crystal	symmetry	case	functional	remark	result	experimental value
PtNiS2	#53	temperature: 300	Boltzmann equation in the hybrid HSE06	-	average κL at 300 K (HSE06, BTE) 51.20 W/(m·K); lowest principal lattice thermal conductivity (LTC) at 300 K from an HSE06 phonon BTE calculation 44.99 W/(m·K); highest-to-lowest directional ratio of lattice thermal conductivity κl at 300 K obtained by solving the BTE with HSE06 1.30; average fractional linewidth Γ/ω at T = 300 K from the HSE06 phonon BTE 0.29 %; relative coherence contribution to the lattice thermal conductivity at 300 K (BTE, HSE06) 0.19 %	-
HfCeSr2O6	#14	temperature: 300	Boltzmann equation in the hybrid HSE06	-	average κL at 300 K (HSE06, BTE) 3.20 W/(m·K); lowest principal lattice thermal conductivity (LTC) at 300 K from an HSE06 phonon BTE calculation 3.08 W/(m·K); highest-to-lowest directional ratio of lattice thermal conductivity κl at 300 K obtained by solving the BTE with HSE06 1.07; mean phonon Γ/ω (HSE06, 300 K) 3.5 %; relative coherence contribution to the lattice thermal conductivity at 300 K (BTE, HSE06) 16.21 %	-
Al2TiO5	P-1	temperature: 300	Boltzmann equation in the hybrid HSE06	-	average κL at 300 K (HSE06, BTE) 13.13 W/(m·K); HSE06 lattice thermal conductivity along the least conductive direction at 300 K 12.1 W/(m·K); highest-to-lowest directional ratio of lattice thermal conductivity κl at 300 K obtained by solving the BTE with HSE06 1.17; average fractional linewidth Γ/ω at T = 300 K from the HSE06 phonon BTE 1.22 %; relative coherence contribution to the lattice thermal conductivity at 300 K (BTE, HSE06) 5.30 %	Al2TiO5 (orthorhombic, Cmcm): thermal conductivity = 2 W/(m K) (ceramic, 293 K)
LaCu2O4	C2/m	temperature: 300	Boltzmann equation in the hybrid HSE06	without scattering by spins, k-mesh untested	average κL at 300 K (HSE06, BTE) 8.44 W/(m·K); lowest principal lattice thermal conductivity (LTC) at 300 K from an HSE06 phonon BTE calculation 5.04 W/(m·K); highest-to-lowest directional ratio of lattice thermal conductivity κl at 300 K obtained by solving the BTE with HSE06 3.02	-
NaTa3Ir3CuSn2Sb2	R3m	temperature: 300	Boltzmann equation in the hybrid HSE06	-	average κL at 300 K (HSE06, BTE) 7.19 W/(m·K); HSE06 lattice thermal conductivity along the least conductive direction at 300 K 2.73 W/(m·K); κ_lat anisotropy (most conductive over least conductive direction) at T = 300 K in HSE06 3.5; mean phonon Γ/ω (HSE06, 300 K) 0.5 %; relative coherence contribution to the lattice thermal conductivity at 300 K (BTE, HSE06) 1.31 %	-
yttrium orthoborate	#167	temperature: 300	Boltzmann equation in the hybrid HSE06	-	average κL at 300 K (HSE06, BTE) 7.99 W/(m·K); HSE06 lattice thermal conductivity along the least conductive direction at 300 K 7.70 W/(m·K); highest-to-lowest directional ratio of lattice thermal conductivity κl at 300 K obtained by solving the BTE with HSE06 1.05; average fractional linewidth Γ/ω at T = 300 K from the HSE06 phonon BTE 1.80 %; relative coherence contribution to the lattice thermal conductivity at 300 K (BTE, HSE06) 4.00 %	-
ilmenite-type calcium metastannate	-	temperature: 300	Boltzmann equation in the hybrid HSE06	-	average κL at 300 K (HSE06, BTE) 11.43 W/(m·K); lowest principal lattice thermal conductivity (LTC) at 300 K from an HSE06 phonon BTE calculation 8.73 W/(m·K); highest-to-lowest directional ratio of lattice thermal conductivity κl at 300 K obtained by solving the BTE with HSE06 1.46; average fractional linewidth Γ/ω at T = 300 K from the HSE06 phonon BTE 1.51 %; relative coherence contribution to the lattice thermal conductivity at 300 K (BTE, HSE06) 2.54 %	CaSnO3 (Pnma): thermal conductivity = 0.0333 W/(cm K) (338.6 K, specimen density 5.08 g/cm3, 0.57% water absorption)
AlZnON	#160	temperature: 300, grain: 20	Boltzmann equation in the hybrid HSE06	-	average κL at 300 K (HSE06, BTE) 51.50 W/(m·K); lowest principal lattice thermal conductivity (LTC) at 300 K from an HSE06 phonon BTE calculation 42.88 W/(m·K); highest-to-lowest directional ratio of lattice thermal conductivity κl at 300 K obtained by solving the BTE with HSE06 1.30; average fractional linewidth Γ/ω at T = 300 K from the HSE06 phonon BTE 0.56 %; relative coherence contribution to the lattice thermal conductivity at 300 K (BTE, HSE06) 0.42 %; average lattice thermal conductivity at 300 K for a grain size of 20 nm (HSE06) 13.3 W/(m·K)	-
ScHSe	#187	temperature: 300, grain: 20	Boltzmann equation in the hybrid HSE06	-	average κL at 300 K (HSE06, BTE) 18.19 W/(m·K); lowest principal lattice thermal conductivity (LTC) at 300 K from an HSE06 phonon BTE calculation 17.48 W/(m·K); highest-to-lowest directional ratio of lattice thermal conductivity κl at 300 K obtained by solving the BTE with HSE06 1.12; average fractional linewidth Γ/ω at T = 300 K from the HSE06 phonon BTE 0.39 %; relative coherence contribution to the lattice thermal conductivity at 300 K (BTE, HSE06) 0.17 %; average lattice thermal conductivity at 300 K for a grain size of 20 nm (HSE06) 6.8 W/(m·K)	-
GeB2O5	#5	temperature: 300	Boltzmann equation in the hybrid HSE06	-	average κL at 300 K (HSE06, BTE) 29.01 W/(m·K); HSE06 lattice thermal conductivity along the least conductive direction at 300 K 19.9 W/(m·K); highest-to-lowest directional ratio of lattice thermal conductivity κl at 300 K obtained by solving the BTE with HSE06 1.76; average fractional linewidth Γ/ω at T = 300 K from the HSE06 phonon BTE 0.60 %; relative coherence contribution to the lattice thermal conductivity at 300 K (BTE, HSE06) 0.72 %	-
Ir3HoO6	#12	temperature: 300	Boltzmann equation in the hybrid HSE06	-	average κL at 300 K (HSE06, BTE) 23.09 W/(m·K); HSE06 lattice thermal conductivity along the least conductive direction at 300 K 6.38 W/(m·K); κ_lat anisotropy (most conductive over least conductive direction) at T = 300 K in HSE06 5.6; mean phonon Γ/ω (HSE06, 300 K) 0.7 %; relative coherence contribution to the lattice thermal conductivity at 300 K (BTE, HSE06) 1.56 %	-
Zn4SeS3	P-43m	temperature: 300	Boltzmann equation in the hybrid HSE06	-	average κL at 300 K (HSE06, BTE) 20.14 W/(m·K); HSE06 lattice thermal conductivity along the least conductive direction at 300 K 20.0 W/(m·K); highest-to-lowest directional ratio of lattice thermal conductivity κl at 300 K obtained by solving the BTE with HSE06 1.00; average fractional linewidth Γ/ω at T = 300 K from the HSE06 phonon BTE 1.61 %; relative coherence contribution to the lattice thermal conductivity at 300 K (BTE, HSE06) 1.08 %	-
sulvanite Cu3VS4	P-43m	temperature: 300	Boltzmann equation in the hybrid HSE06	-	average κL at 300 K (HSE06, BTE) 7.73 W/(m·K); lowest principal lattice thermal conductivity (LTC) at 300 K from an HSE06 phonon BTE calculation 7.73 W/(m·K); highest-to-lowest directional ratio of lattice thermal conductivity κl at 300 K obtained by solving the BTE with HSE06 1.00; average fractional linewidth Γ/ω at T = 300 K from the HSE06 phonon BTE 2.31 %	-
SnGa3NaP4	#156	temperature: 300	Boltzmann equation in the hybrid HSE06	-	average κL at 300 K (HSE06, BTE) 7.94 W/(m·K); HSE06 lattice thermal conductivity along the least conductive direction at 300 K 1.33 W/(m·K); κ_lat anisotropy (most conductive over least conductive direction) at T = 300 K in HSE06 8.4; mean phonon Γ/ω (HSE06, 300 K) 1.0 %; relative coherence contribution to the lattice thermal conductivity at 300 K (BTE, HSE06) 0.98 %	-
CuGeF6	#2	temperature: 300	Boltzmann equation in the hybrid HSE06	without scattering by spins	average κL at 300 K (HSE06, BTE) 3.59 W/(m·K); HSE06 lattice thermal conductivity along the least conductive direction at 300 K 2.03 W/(m·K); κ_lat anisotropy (most conductive over least conductive direction) at T = 300 K in HSE06 2.4	-
VMg2O3	#71	temperature: 300, grain: 20	Boltzmann equation in the hybrid HSE06	without scattering by spins	average κL at 300 K (HSE06, BTE) 32.96 W/(m·K); lowest principal lattice thermal conductivity (LTC) at 300 K from an HSE06 phonon BTE calculation 29.56 W/(m·K); highest-to-lowest directional ratio of lattice thermal conductivity κl at 300 K obtained by solving the BTE with HSE06 1.24; average lattice thermal conductivity at 300 K for a grain size of 20 nm (HSE06) 10.7 W/(m·K)	-